Computed values

When Mo on W's site next to P on Se's site in 2H-WSe2 [P63/mmc] (2H polytype, at the measured lattice, charge -1, Cs symmetry) is calculated with RPBE, the interatomic distance d_P–W from the defect P, averaged over 2 adjacent W atoms is 2.447 Å.